| formula | case | theory | remark | P 2p3/2 core-level binding energy (CLBE, from the surface's pre-adsorption vacuum level, aligned to one measured peak) [eV] |
|---|---|---|---|---|
| amorphous HfO2 with 6.7 OH per nm² | P atom (in C4H10O3P; bonded to 3 O and C) of reacted BuPO3H2 (split into C4H10O3P (on Hf) and H (on O)), coverage 0.42 per nm² | r2SCAN ΔSCF on r2SCAN+rVV10 geometries | its lab check passed, but had no case like this; one small patch, and a learned potential made the glass; other products may be lower | 137.52 |